Formula  Functional  Remark  Result
Os(0001)/ZrO₂(001) (tetragonal zirconia structure)  r2SCAN+rVV10  -  interfacial distance 1.83 Å
ZrNi₂Si₂/Ge(110) stack  r2SCAN  -  specific interfacial energy 1.20 J/m^2
AuZn on Si(001)  r2SCAN with HSE06 band edges  this method failed its lab check  Schottky barrier Φn 0.66 eV; Schottky barrier Φp 0.46 eV
V₂C/6H-SiC(0001) stack  r2SCAN  -  specific interfacial energy 2.66 J/m^2